vanadium dioxide(R), (100)-oriented surface, 6.8 Å slab by revPBE -> density of states within about 0.2 eV of the Fermi energy 0.844 states/eV per atom